DFT results

compound  case  functional  remark  C_Q(⁶⁷Zn) [MHz]
amorphous mixed oxide of indium, gallium and zinc in the atomic proportions 3:2:1  Zn atom (bonded to 4 O; to 5 O without the defect; 3.54 Å from the defect) at interstitial H (charge -1; as H on metal; nearest metals Zn at 1.6 Å, In at 1.9 Å, In at 2.8 Å, Ga at 3.1 Å and In at 3.4 Å)  HSE06 on r2SCAN geometries  such values missed their lab check; a learned potential made the glass; usually not the lowest form at this charge; includes a lasting rearrangement of the glass  20.5